DFT results

RPBE//r2SCAN+rVV10 run on F-terminated α-Al₂O₃(0001) (15.3 F/nm²), reaction Al(OH)2* + F* + H2O(g) → Al(OH)3* + HF(g) at a top Al atom (originally bonded to 3 O and 3 F), 1.37 nm² surface cell (remark: not checked against measurements) finished: reaction energy of ligand uptake = 0.46 eV
r2SCAN+rVV10 run on α-cristobalite SiO2(101) with 4.9 single silanols per nm², reaction O-Hf(NEt2)3* → O-Hf(NEt2)(NEtCHMe)* + HNEt2 (hydrogen transfer between ligands; following O-H* + Hf(NEt2)4 → O-Hf(NEt2)3* + HNEt2; the grafted Hf is bonded to one O and one OH of the surface), 1.63 nm² cell (remark: not checked against measurements; other bonds change too) finished: reverse barrier from the adsorbed products = 0.72 eV, energetic span of the reaction path, desorption included (largest rise from any state to a later one) = 1.93 eV
DFT-r2SCAN run on low-density a-InGaZnO₄ (ρ = 5.53 g/cm³), In atom (bonded to 6 O; 3.78 Å from the defect) at interstitial H (charge -1; as H on metal; nearest metals Ga at 1.6 Å, In at 2.5 Å, In at 2.5 Å, Zn at 2.6 Å and Ga at 2.6 Å) (remark: such values missed their lab check, which had only other elements; a learned potential made the glass; usually not the lowest form at this charge) finished: QCC C_Q for In-115 = 208 MHz, electric-field-gradient (EFG) asymmetry η = 0.47
DFT-HSE06 run on regular Si-Si bond with added N near the interface of nitrided SiO2 on Si(001), at a depth of 1.2 Å in the Si from interface 1 (remark: one site in one model) finished: total spin moment in charge state -1 = 0.00 μ_B, distance from the N atom to its nearest bonded neighbor, Si, in the -1 charge state = 1.702 angstrom, IAO charge of the N atom, charge state -1 = -1.10 e
ωB97M(2)//PBE0-D3(BJ) run on gas-phase reaction Cu(nacnac)(CNMe) → Cu(nacnac) + CNMe, CNMe: methyl isocyanide, nacnac: N,N'-dimethyl-2,4-pentanediiminato (remark: this method missed its lab check) finished: bond dissociation enthalpy (BDE) at 298 K = 160.1 kJ/mol
LAK on r2SCAN geometries run on In-Ga-Zn oxide (amorphous, 3:1:1 metal atomic ratio), Ga atom (bonded to 4 O at 1.83 to 1.89 Å) (the higher in coupling of 2 such), quenched, defect-free, sample ID 1 (remark: such values missed their lab check; a learned potential made the glass) finished: quadrupole interaction constant C_Q of the ⁷¹Ga nucleus = 22.3 MHz
r2SCAN+rVV10 run on Nb₂O₅ (amorphous), one Ne atom, in the ring of 5 Nb and 5 O forming one cell's limiting constriction, whose centre lies 2.13 Å from the nearest atom of the undistorted network, shortest contact 2.33 Å for Ne···O (remark: not checked against measurements; a learned potential made the glass) finished: bottleneck energy of the easiest permeation path through the glass, relative to the permeant in vacuum = 0.63 eV, migration energy Em (deepest site to the peak of the lowest-barrier path across the glass) = 0.78 eV, change in the permeation barrier due to zero-point motion = 0.04 eV
HSE06 on r2SCAN geometries run on indium zinc oxide (amorphous, 1 In per 1 Zn), O atom (bonded to 1 In and 3 Zn; 3.94 Å from the defect) at an O vacancy holding two H (charge 0; as two H on metals; the missing O was bonded to 4 In; nearest metals In at 2.1 Å, In at 2.2 Å, In at 2.2 Å, In at 2.3 Å and Zn at 3.5 Å) (remark: such values missed their lab check; a learned potential made the glass) finished: ¹⁷O C_Q = 1.17 MHz
PW6B95-D3(BJ)//ωB97X-D3(BJ) (ωB97X-V for some structures) run on the gas-phase reaction Ru(cymene) + Si(OH)4 → RuH(OSi(OH)3)(cymene), second reactant: a molecular model of a silanol, in a model with no Si-H; surface modeled: silica; cymene: p-cymene (remark: not checked against measurements; another of the model's groups binds in the highest saddle, which may lie too low) finished: enthalpy of activation at 298 K (triplet pathway, from separated reactants) = 16.2 kJ/mol
DFT-HSE06 run on beta-trisilicon tetranitride (space group P6₃/m, no. 176), pair made of a carbon substitutional on silicon and a phosphorus substitutional on silicon, charge 0, spin 1/2, about C1 symmetry, nucleus: Si with 4 N at 1.75 to 1.78 Å, 2.99 Å from the atom with the most spin finished: atomic spin population (Voronoi partitioning) = 0.024 electrons, s contribution to the site's PAW-sphere spin magnetisation = 0.007 electrons, p contribution to the site's PAW-sphere spin magnetisation = 0.009 electrons, d-projected spin magnetization within the atom's PAW sphere = 0.002 electrons
PBE0-D3(BJ)//ωB97X-D3(BJ) run on the gas-phase dissociative electron attachment e⁻ + Sb(vinyl) → Sb + C2H3⁻ (remark: not checked against measurements) finished: Eth (thermochemical, 0 K) = 1.99 eV
a collision-limit estimate on ωB97M(2)//PBE0-D3(BJ) run on gas-phase reaction Sc(dmap)3 → Sc(dmap)2 + dmap, dmap: 1-dimethylamino-2-propoxo (remark: not checked against measurements; the functionals disagree widely) finished: upper limit of log10 k∞ (k∞ in s⁻¹) at 200 °C = -35.8, upper limit of log10 k∞ (k∞ in s⁻¹) at 300 °C = -25.7, upper limit of log10 k∞ (k∞ in s⁻¹) at 400 °C = -18.6
PBEsol on r2SCAN+rVV10 geometries run on rocksalt MgO with 2 Mg replaced by Ba in a supercell of 16 formula units, one quasi-random cell, stress-free, space group Fmm2, pseudocubic axes a ≤ b ≤ c (remark: not checked against measurements; the rock-salt cell is partly reconstructed) finished: mean Z*aa(O) = -2.10 e, mean O BEC along b = -2.08 e, ⟨Z*cc⟩ of O = -2.08 e
DFT-r2SCAN run on tetragonal pentatungsten trisilicide (W₅Si₃) (space group I4/mcm, no. 140), Cl substituting for Si in an off-center position, Si 4a site (remark: not checked against measurements) finished: formation energy above that of the most favorable Cl site, at the W-rich extreme where the formation energy of a native defect falls to zero = 0.52 eV, formation energy above that of the most favorable Cl site, at the Si-rich extreme where the formation energy of a native defect falls to zero = 2.27 eV, formation energy relative to the most stable Cl site, at the midpoint of the chemical potential range = 1.34 eV
LAK run on AuTlSb (space group Pna21), r2SCAN structure, axes c < a < b (remark: without dispersion, so weakly bound layers or chains may lie too far apart) finished: resistivity–mean free path product for transport along a, constant-λ approximation = 108 ×10⁻¹⁶ Ω m², ρ₀λ product along b (constant mean free path approximation) = 51.9 ×10⁻¹⁶ Ω m², resistivity–mean free path product for transport along c, constant-λ approximation = 89.3 ×10⁻¹⁶ Ω m², resistivity scaling figure of merit ρλ (constant-λ approximation, from orientation-averaged σ) = 75.5 ×10⁻¹⁶ Ω m²
ωB97X-D3(BJ) run on gaseous SiFCl3⁻, doublet, anion of: trichlorofluorosilane finished: zero-point energy = 0.181 eV, smallest harmonic wavenumber = 98 1/cm, harmonic wavenumber of the highest-frequency mode = 822 1/cm
RPBE ΔSCF on r2SCAN+rVV10 geometries run on Ru(0001)-(2×2) with 0.25 ML of O in hcp sites, N atom (in C2H6N; bonded to 2 C, and to Ru of the surface) of reacted Sn(NMe2)4 (split into C6H18N3Sn (on Ru) and C2H6N (on Ru)), adsorbate coverage of 0.99 per nm² (remark: not checked against measurements; other products may be lower) finished: N 1s binding energy shift with respect to N bound to 2 C and one Sn in gas-phase TDMASn after adding the work function of the adsorbate-free surface = -0.93 eV
harmonic transition-state theory on optB88-vdW//rev-vdW-DF2 run on reaction Si(CH3)2(N(C(CH3)(NCH3))(CH3))* → Me-amd* + Si(CH3)2* on Cu(111), Me-amd: N,N'-dimethylacetamidinate (remark: the same calculation in rev-vdW-DF2 missed its lab check on barriers) finished: decadic logarithm of the forward rate coefficient in s⁻¹ at 200 °C = 6.4, decadic logarithm of the forward rate coefficient in s⁻¹ at 300 °C = 7.5, decadic logarithm of the forward rate coefficient in s⁻¹ at 400 °C = 8.4, log10 of the reverse reaction rate per site in s⁻¹ at unit coverages and 300 °C = 10.8
ωB97M-V/SMD//B3LYP-D4 run on cleavage of the Si–Si bond in the Si cluster model SiH(SiH₃)(OH)-SiH₃ by aqueous F⁻, 1 M etchant, 3 more waters treated explicitly, associative channel (remark: this method missed its lab check) finished: Eel(reactant complex) − Eel(separated reactants) = -45.6 kJ/mol, relative electronic energy of TS1 (Si–F bond forming, separated reactants = 0) = -29.9 kJ/mol, electronic energy change from the separated reactants to the first intermediate (adduct) = -39.6 kJ/mol, ΔEel(separated reactants → IM2, bond broken and new group on the central atom) = -12.5 kJ/mol, electronic energy change from the separated reactants to transition state 3 (hydrogen transfer) = -5.5 kJ/mol, electronic energy of the post-reactive complex measured from the reactants at infinite separation = -123.0 kJ/mol
HSE06 on r2SCAN geometries run on In-Ga-Zn oxide (amorphous, 5:1:3 metal atomic ratio), Ga atom (bonded to 5 O; 3.75 Å from the defect) at interstitial H (charge -1; as a hydroxyl; nearest metals Zn at 2.4 Å, In at 2.6 Å, In at 2.7 Å, In at 2.7 Å and In at 2.8 Å) (remark: such values missed their lab check; a learned potential made the glass; it may ionize in a larger cell; metals trap two of the electrons, and in HSE06 such forms are almost never as stable as charge +1) finished: quadrupole interaction constant C_Q of the ⁷¹Ga nucleus = -26.3 MHz
ωB97M-V//ωB97X-D3(BJ) run on gas-phase ion-pair formation e⁻ + SiH2(SMe2) → SiH(SMe2)⁺ + H⁻ + e⁻ (remark: not checked against measurements) finished: Eth (thermochemical, 0 K) = 8.67 eV
r2SCAN+rVV10 run on SiH₂ adsorbed on clean Si(100)-(2×2), primitive cell, buckled dimers, 0.85 intact molecules per nm² finished: deformation energy of the surface = 0.44 eV, E(adsorbate in adsorbed geometry) − E(relaxed free adsorbate) = 0.31 eV, adsorbate-surface interaction energy E_int at the adsorbed geometry = -4.50 eV, dispersion component of the adsorption energy from the nonlocal correlation functional = -0.13 eV, change in vibrational zero-point energy (ZPE) due to adsorption = 0.14 eV, largest harmonic wavenumber of the adsorbed species = 2223 1/cm
DFT-PBEsol run on wurtzite GaN doped with 50% Sc on the cation sites, (0001) film, 0% biaxial strain, one Ga₂₄Sc₂₄N₄₈ SQS (remark: the same calculation in r2SCAN+rVV10 missed its lab check) finished: ε∞,⊥ = 6.39, extraordinary component of the high-frequency dielectric tensor, E ∥ c = 6.72
DFT-PBEsol run on asymmetric 61.9° grain boundary (1 -5 5)/(-7 -1 1) (Σ17) in fcc Ir (remark: not checked against measurements) finished: grain-boundary energy γGB = 1.37 J/m^2
HSE06 on r2SCAN geometries run on cubic zinc telluride (ZnTe) (space group F4̄3m, no. 216), Te-site Se at the (111) ISF, in the q = 0 charge state (remark: not checked against measurements) finished: segregation energy at the site closest to the fault plane (negative = bound) = 0.009 eV, segregation energy at the lowest-energy site near the fault (negative = bound) = 0.004 eV
ωB97X-D3(BJ) run on gaseous RuH(PF3)⁺, triplet, cation of: hydrido(trifluorophosphine)ruthenium finished: Ru-H internuclear distance = 1.560 angstrom, Ru-P internuclear distance = 2.170 angstrom, angle subtended at Ru by H and P = 74 degrees
r2SCAN-D4//ωB97X-D3(BJ) run on dissociative ionization of gaseous SeO₂Cl₂ into SeOCl₂ + O⁺ + 2 e⁻ by electron impact (remark: not checked against measurements) finished: Eth (thermochemical, 0 K) = 15.99 eV
r2SCAN+rVV10 run on bare θ-TaN(0001), ending in Ta, etch step HCl(g) → Cl (on 3 Ta) + H (on 3 Ta) (HCl breaking its H-Cl bond), 0.89 nm² surface cell (remark: not checked against measurements; its electronic state is in doubt; the surface is metastable, as it has a lower form) finished: E(product) − E(separated reactants) = -4.38 eV
harmonic transition-state theory on optB88-vdW//rev-vdW-DF2 run on *HCO → *CH + *O over Mo(321) (remark: the same calculation in rev-vdW-DF2 missed its lab check on barriers) finished: decadic logarithm of the forward rate coefficient in s⁻¹ at 200 °C = 11.0, decadic logarithm of the forward rate coefficient in s⁻¹ at 300 °C = 11.4, decadic logarithm of the forward rate coefficient in s⁻¹ at 400 °C = 11.7, log10 of the reverse reaction rate per site in s⁻¹ at unit coverages and 300 °C = -3.0
HSE06 on r2SCAN+rVV10 geometries run on wurtzite AlN with Ga replacing Al at the 180° domain wall on (101̄0), inversion domain boundary of zigzag IDB* type, charge state 0, wall area per defect 185 Å² (remark: not checked against measurements) finished: trapping energy of the defect at the domain wall, positive if attractive = 0.001 eV, absolute energy difference between the two domains = 0.000 eV
BEEF-vdW on rescaled rev-vdW-DF2 geometries run on single Ti-for-Co substitution 0.9 Å under the mixed Co–Si termination of CoSi(100) (remark: the same calculation in rev-vdW-DF2 missed its lab check on pure metals) finished: segregation energy relative to the equivalent site 4.3 Å below the surface (negative if this site is favored) = -1.28 eV
r2SCAN+rVV10 run on WF₆ adsorbed at the bare (010) face of α-MoO₃, 0.77 intact molecules per nm² finished: Bader net charge on the adsorbed molecule or its fragments = -0.01 e, adsorption-induced vacuum level shift = -0.11 eV